First-principles data

r²SCAN on HSE06 geometries gives a complex of Mg at a substitutional site and Sn at a substitutional site in cubic diamond (C) (charge -1, spin 1/2, about C1 symmetry, nucleus: C with 4 C at 1.45 to 1.65 Å and 1 Mg at 1.84 Å, 3.07 Å from the atom with the most spin) (remark: in a test radical the isotropic part was over 25% off the all-electron value) an isotropic ¹³C hyperfine coupling a of -15.9 MHz and an axial ¹³C hyperfine coupling b (A∥ = a + 2b) of 1.61 MHz.
DD-PBE0 on HSE06 geometries gives a complex of antisite C on the Si sublattice and a N substitutional on C in 4H-SiC (4H polytype, charge 0, spin 1/2, on the hexagonal site of C and the quasi-cubic site of Si, about Cs symmetry, nucleus: C with 3 C at 1.57 Å, part of the defect and with the most spin) an isotropic ¹³C hyperfine coupling a of 94.1 MHz, an axial ¹³C hyperfine coupling b (A∥ = a + 2b) of 59.7 MHz and a net spin on the atom (in its Voronoi cell) of 0.556 electrons.